First-principles data

We ran r2SCAN+U+rVV10 on (NH4)2Mn(H2P2O7)2·2H2O in P-1, No. 2 and found that its mean Bader atomic volume of nitrogen is 16.1 Å³, its mean Bader atomic volume of hydrogen is 2.0 Å³, its mean Bader atomic volume of manganese is 9.8 Å³, its mean Bader atomic volume of phosphorus is 2.9 Å³ and its mean Bader atomic volume of oxygen is 17.0 Å³.
We ran r2SCAN on the sodium strontium plutonium oxide Na2SrPuO4 in P2/m, No. 10 and found that its first-neighbor distance r(Pu–O) is 2.16 Å, its first-neighbor distance r(Sr–O) is 2.47 Å and its first-neighbor distance r(Na–O) is 2.48 Å.
We ran r2SCAN shifted to the HSE06 gap+SOC on Tl2ThBr4Cl2 in C2/m, No. 12 and found that its refractive index for 589 nm light polarised at an angle of 51° to the a-axis is 2.06, its real part of the refractive index for E ∥ b at 589 nm is 2.07 and its refractive index at 589 nm at 13° to the c axis is 2.11.
We ran r2SCAN+rVV10 on the yttrium bismuth telluride Y4Bi3Te in I4/mmm, No. 139 and found that its mean net atomic charge of Y from Bader analysis is 1.70 e, its mean net atomic charge of Bi from Bader analysis is -1.76 e and its mean net atomic charge of Te from Bader analysis is -1.51 e.
We ran r2SCAN on Na2CoTe2F in P-3m1, No. 164 and found that its intensity reflection coefficient at 450 nm is 28 %, its intensity reflection coefficient at 550 nm is 35 %, its intensity reflection coefficient at 633 nm is 41 % and its intensity reflection coefficient at 650 nm is 42 %.
We ran r2SCAN on Ba2Pd3AuSn4 in P-4m2 and found that its main component Vzz of the EFG tensor at Ba is 1.85 ×10²¹ V/m², its η of the EFG at Ba is 0.04, its magnitude of the Ba quadrupole coupling constant is 10.5 MHz and its max. NQR freq. (Ba) is 5.28 MHz.
We ran r2SCAN on the Ca-Mg-Al compound CaMg3Al8 in P3m1, No. 156 and found that its mean net atomic charge of Ca from Bader analysis is 1.24 e, its mean net atomic charge of Mg from Bader analysis is 1.51 e and its mean net atomic charge of Al from Bader analysis is -0.72 e.
We ran r2SCAN+rVV10 shifted to the HSE06 gap on SnH4 in C2/c and found that its long-wavelength limit of the optical refractive index n∞ is 1.71, its electronic part of the relative permittivity (εel) is 2.91, its optical constant n at 589 nm is 1.74, its long-wavelength birefringence is 0.016, its birefringence at 589 nm is 0.018 and its Abbe number is 31.